Calculated properties

formula; system; functional; remark; result
vacant O site in amorphous InGaZnO₄ (270 K/ps quench); 168-atom supercell, sample 8; HISS + transition-state theory with r2SCAN prefactors; "a learned potential made the glass; not checked against measurements; corrected for the glass's own relaxation"; "log D (base 10, D in cm²/s) at 100 °C with EF pinned at the CBM and trapping in the 0 charge state -23.2; log D (base 10, D in cm²/s) at 200 °C with EF pinned at the CBM and trapping in the 0 charge state -18.7; log D (base 10, D in cm²/s) at 300 °C with EF pinned at the CBM and trapping in the 0 charge state -15.8; log D (base 10, D in cm²/s) at 400 °C with EF pinned at the CBM and trapping in the 0 charge state -13.7"
interstitial hydrogen in amorphous indium gallium oxide (In:Ga = 1:1); 180-atom supercell, sample 2; r2SCAN + transition-state theory; "a learned potential made the glass; the activation energy is too high, to judge by measurements"; "base-10 logarithm of the defect diffusivity in cm²/s at 100 °C in the +1 charge state -18.1; base-10 logarithm of the defect diffusivity in cm²/s at 200 °C in the +1 charge state -14.6; base-10 logarithm of the defect diffusivity in cm²/s at 300 °C in the +1 charge state -12.4; base-10 logarithm of the defect diffusivity in cm²/s at 400 °C in the +1 charge state -10.8"
an O vacancy in amorphous In-Ga oxide (In:Ga = 1:5); 180-atom sample no. 3; HSE06 (relaxed in HSE06) + transition-state theory with r2SCAN prefactors; "a learned potential made the glass; not checked against measurements; corrected for the glass's own relaxation"; "base-10 logarithm of the defect diffusivity in cm²/s at 100 °C in the +2 charge state -26.3; base-10 logarithm of the defect diffusivity in cm²/s at 200 °C in the +2 charge state -21.1; base-10 logarithm of the defect diffusivity in cm²/s at 300 °C in the +2 charge state -17.7; base-10 logarithm of the defect diffusivity in cm²/s at 400 °C in the +2 charge state -15.3"
interstitial H in amorphous In-Ga-Zn oxide (In:Ga:Zn = 4:1:1); 174-atom sample no. 2; HISS + transition-state theory with r2SCAN prefactors; "a learned potential made the glass; the activation energy is too high, to judge by measurements; the highest saddle's energy is only estimated"; "base-10 logarithm of the defect diffusivity in cm²/s at 100 °C in the +1 charge state -20.6; base-10 logarithm of the defect diffusivity in cm²/s at 200 °C in the +1 charge state -16.7; base-10 logarithm of the defect diffusivity in cm²/s at 300 °C in the +1 charge state -14.1; base-10 logarithm of the defect diffusivity in cm²/s at 400 °C in the +1 charge state -12.2"
interstitial H in amorphous In-Ga-Zn-O with an In:Ga:Zn atomic ratio of 1:4:1; 174-atom supercell, sample 1; HISS + transition-state theory with r2SCAN prefactors; "a learned potential made the glass; the activation energy is too high, to judge by measurements"; "log D (base 10, D in cm²/s) at 100 °C with EF pinned at the CBM and trapping in the -1 charge state -23.7; log D (base 10, D in cm²/s) at 200 °C with EF pinned at the CBM and trapping in the -1 charge state -18.7; log D (base 10, D in cm²/s) at 300 °C with EF pinned at the CBM and trapping in the -1 charge state -15.5; log D (base 10, D in cm²/s) at 400 °C with EF pinned at the CBM and trapping in the -1 charge state -13.3"
V_O in amorphous In-Ga-Zn-O (In:Ga:Zn = 3:1:1 at. ratio); 168-atom supercell, sample 8; DD-PBE0 + transition-state theory with r2SCAN prefactors; "a learned potential made the glass; not checked against measurements"; "base-10 logarithm of the defect diffusivity in cm²/s at 100 °C in the +2 charge state -23.2; base-10 logarithm of the defect diffusivity in cm²/s at 200 °C in the +2 charge state -18.7; base-10 logarithm of the defect diffusivity in cm²/s at 300 °C in the +2 charge state -15.8; base-10 logarithm of the defect diffusivity in cm²/s at 400 °C in the +2 charge state -13.8"
V_O in amorphous In-Ga-Zn-O (In:Ga:Zn = 1:2:1 at. ratio); 171-atom supercell, sample 3; HSE06 (relaxed in HSE06) + transition-state theory with r2SCAN prefactors; "a learned potential made the glass; not checked against measurements; the highest saddle's energy is only estimated; corrected for the glass's own relaxation"; "base-10 logarithm of the defect diffusivity in cm²/s at 100 °C in the +2 charge state -22.8; base-10 logarithm of the defect diffusivity in cm²/s at 200 °C in the +2 charge state -18.4; base-10 logarithm of the defect diffusivity in cm²/s at 300 °C in the +2 charge state -15.6; base-10 logarithm of the defect diffusivity in cm²/s at 400 °C in the +2 charge state -13.5"
V_O in amorphous In-Ga-Zn-O (In:Ga:Zn = 2:3:1 at. ratio); 174-atom supercell, sample 4; r2SCAN + transition-state theory; "a learned potential made the glass; not checked against measurements; corrected for the glass's own relaxation"; "base-10 logarithm of the defect diffusivity in cm²/s at 100 °C in the +2 charge state -18.8; base-10 logarithm of the defect diffusivity in cm²/s at 200 °C in the +2 charge state -14.9; base-10 logarithm of the defect diffusivity in cm²/s at 300 °C in the +2 charge state -12.4; base-10 logarithm of the defect diffusivity in cm²/s at 400 °C in the +2 charge state -10.7"
H_i in a-Ga₂O₃; 180-atom supercell, sample 6; HISS + transition-state theory with r2SCAN prefactors; "a learned potential made the glass; the activation energy is too high, to judge by measurements; the highest saddle's energy is only estimated"; "log D (base 10, D in cm²/s) at 100 °C with EF pinned at the CBM and trapping in the -1 charge state -28.9; log D (base 10, D in cm²/s) at 200 °C with EF pinned at the CBM and trapping in the -1 charge state -23.2; log D (base 10, D in cm²/s) at 300 °C with EF pinned at the CBM and trapping in the -1 charge state -19.5; log D (base 10, D in cm²/s) at 400 °C with EF pinned at the CBM and trapping in the -1 charge state -16.9"
V_O in amorphous In-Ga-Zn-O (In:Ga:Zn = 4:2:3 at. ratio); 168-atom supercell, sample 1; HSE06 + transition-state theory with r2SCAN prefactors; "a learned potential made the glass; not checked against measurements"; "base-10 logarithm of the defect diffusivity in cm²/s at 100 °C in the +2 charge state -21.5; base-10 logarithm of the defect diffusivity in cm²/s at 200 °C in the +2 charge state -16.9; base-10 logarithm of the defect diffusivity in cm²/s at 300 °C in the +2 charge state -14.0; base-10 logarithm of the defect diffusivity in cm²/s at 400 °C in the +2 charge state -12.0"